At the PET-OMat-S+D3(BJ) (machine-learned potential) level, Ga3InN4 (Cmmm, No. 65) shows a V/N of 10 A^3/atom.